Calculated properties

crystal, symmetry, system, method, remark, result
VNiGe, Pnma, "(001) surface, 7.0 Å film", GGA-PBEsol, -, surface energy σ 2.3 J/m^2
Ba2Pd4AuSn3, C222, "Sb substituting for Sn (5-fold site), 1 in 9", r²SCAN, -, N(E) within ~0.4 eV of EF 0.505 states/eV per atom
SnCd2SiO6, R3, "neutral cadmium-on-tin antisite, 40-atom simulation cell", EV93, -, cell spin magnetic moment 1.997 Bohr magnetons; largest atomic spin magnetic moment 0.231 Bohr magnetons
InGa4BP6, P3m1, "neutral P-on-Ga antisite (site 3 of 4), 48-atom cell, from the pure elements", PBEsol+D3(BJ), doubtful: it includes the strain energy of another functional's geometry, E_f 2.6 eV